First-principles data

crystal; system; theory; VBM depth below vacuum [eV]; measured
romarchite (tin monoxide); two-dimensional (2D) nanosheet, 1-layer; PBE+D3; 5.3; SnO (P4/nmm): ionisation energy 4.65 eV (film, p-type, measured in air, photoelectron spectroscopy in air)